[rev-vdW-DF2] the reaction CH3I* → CH3* + I* on Mo(110) (remark: not checked against measurements): reaction energy at infinite separation of the adsorbed species = -2.24 eV
[r2SCAN+rVV10//rev-vdW-DF2] reaction Ru(EtCp)2* + O* → Ru(EtCp)* + cyclo[C(CH2CH3)(O)CHCHCHCH]* on Ru(10-15) (remark: this method puts whole depositions too far uphill): reaction energy at infinite separation of the adsorbed species = -1.03 eV